First-principles data

With WC, we obtain for α-BIBO (remark: doubtful: it includes the strain energy of another functional's geometry) an E_f of -2.2 eV atom⁻¹.